Formula  Symmetry  System  Method  Remark  Hole mass (harmonic mean over directions) [m_e]
ordered ScGa0.5Al0.5S3  Cm  -  DFT (LDA)  -  1.204
CuGaW2O8  P2  -4.5% biaxial strain in the (001) plane  DFT-PBE  doubtful  2.169
Sr2HfTiO6  Pmm2  +0.75% uniaxial strain along [100]  revPBE  doubtful  1.329
ordered Ga0.2Al0.8As  Cm  uniaxially strained by -3% along [001]  mBJ  -  0.297